Computed values

We ran PET-OMAD-S (machine-learned potential) on monoclinic Ni-Al compound NiAl$_5$ (C2/m, #12) and found that its bulk modulus is 108 GPa.
When tetragonal Nb$_3$Te$_2$ (niobium telluride) (I4/mmm, #139) is calculated with r2SCAN+D3(BJ), the energy of formation is -0.41 eV/atom.
We ran r2SCAN+D3(BJ) on trigonal HfZrSe$_2$Te$_2$ (P$\bar{3}$m1, #164) and found that its energy of formation is -1.27 eV/atom.
We ran OFR2 on trigonal In$_3$PSb$_2$ (P3m1, #156) and found that its energy of formation is -0.18 eV/atom.
We ran r2SCAN on tetragonal YFe$_2$Ga$_2$C (yttrium iron gallium carbide) (P4/mmm, #123) (+1.5% (001) biaxial strain) and found that its lattice constant a is 3.886 Å, its lattice constant c is 5.446 Å, its density is 7.109 g/cm³, its mean distance to the nearest neighbour is 2.240 Å, its shortest distance from C to its first shell of neighbours is 1.943 Å and its longest distance from C to its first shell of neighbours is 1.943 Å.
We ran r2SCAN on CdSiP2 (I-42d) (+3.6% uniaxial strain along [110]) and found that its static permittivity is 12.6.
We ran TM on TaSiCSn (R3m) and found that its volume is 16.9 Å³/atom.
We ran BEEF-vdW on tetragonal BeAg2SiS4 (#121) and found that its hole mass (harmonic mean over directions) is 1.242 m_e, its shear modulus (Hill average) is 25.34 GPa, its Young's modulus (Hill average) is 67.07 GPa, its elastic constant C11 is 80.12 GPa, its elastic constant C12 is 54.29 GPa and its elastic constant C13 is 49.02 GPa.
When rhombohedral Sc$_2$SnSe (scandium tin selenide) (R$\bar{3}$m, #166) is calculated with r2SCAN (remark: doubtful: it relaxed to a cell whose proportions differ from the given one's by over 8%), the volume is 23.1 Å³/atom.
We ran LDA on cubic RuGaGe (ruthenium gallium germanide) (F$\bar{4}$3m, #216) and found that its density of states within about 0.2 eV of the Fermi level is 0.545 states/eV per atom and its mean Fermi velocity is 7.153 10⁵ m/s.
When tetragonal BeCdGe$_2$As$_4$ (I$\bar{4}$, #82) is calculated with PBEsol, the energy of formation is -0.07 eV/atom.
When trigonal In$_3$NAsSb (P3m1, #156) (-0.5% strain applied along the [1$\bar{1}$00] axis) is calculated with r2SCAN, the volume is 25.8 Å³/atom.
When monoclinic Ba$_2$Y$_2$O$_5$ (barium yttrium oxide) (C2/m, #12) is calculated with LDA (VWN), the theoretical band gap is 2.84 eV.
We ran r2SCAN+rVV10 on α-plumbous oxide (P4/nmm, #129) (uniaxially strained by +3% along [001], zero transverse strain) and found that its mean distance to the nearest neighbour is 2.324 Å, its shortest distance from O to its first shell of neighbours is 2.324 Å and its longest distance from O to its first shell of neighbours is 2.324 Å.
When monoclinic Nb$_4$Se$_3$S$_5$ (Cm, #8) is calculated with TASK, the density of states within about 0.4 eV of the Fermi level is 0.509 states/eV per atom.
We ran PBEsol on hexagonal Sr-Li-Bi compound SrLiBi (P$\bar{6}$m2, #187) and found that its volume is 29.4 Å³/atom.
When trigonal Sb$_2$GaN$_2$As (P3m1, #156) (at the lattice parameters of In$_2$GaN$_2$As) is calculated with HSE06, the lowest optical phonon at the zone centre (negative if imaginary) is -27.21 cm⁻¹.
When orthorhombic HfSiC$_2$ (Pmc2$_1$, #26) is calculated with PBEsol, the volume is 12.5 Å³/atom.
When monoclinic Cd$_2$HgSeTe$_2$ (Cm, #8) is calculated with r2SCAN, the mean distance from the Hg site to its 4 nearest neighbours is 2.799 Å.
When trigonal CsScS$_2$O$_8$ (P$\bar{3}$m1, #164) is calculated with SevenNet-0 (machine-learned potential), the volume is 18.0 Å³/atom.
When tetragonal ZrCo$_2$As$_2$ (zirconium cobalt arsenide) (I4/mmm, #139) is calculated with PBEsol+DMFT, the largest lasting moment of a d shell in the paramagnet is 0.343 μB, the largest instantaneous moment of a d shell is 1.366 μB and the mass enhancement of the quasiparticles is 1.591.
When rhombohedral Pb$_3$ZnSe$_2$Te$_2$ (R3m, #160) is calculated with PET-MAD-S 1.6 (machine-learned potential) (remark: without LO-TO splitting), the top optical phonon is 152 cm-1.
When monoclinic MgTa$_2$S$_6$ (magnesium tantalum sulfide) (C2/m, #12) is calculated with PBEsol, the density is 4.265 g/cm³, the mean distance to the nearest neighbour is 2.292 Å, the lattice constant a is 11.91 Å, the lattice constant b is 4.458 Å, the lattice constant c is 8.648 Å and the β of the conventional cell is 101.1 °.
When tetragonal HfZrO$_4$ (hafnium zirconate) (P$\bar{4}$m2, #115) is calculated with PBEsol, the static permittivity is 55.3. Experimentally, Hf0.5Zr0.5O2 (alloy) has a static permittivity of 61 (10 nm film, 1 kHz, zero bias, oxygen-deficient (0.1 s ozone dose), mixed orthorhombic/tetragonal, small-signal capacitance).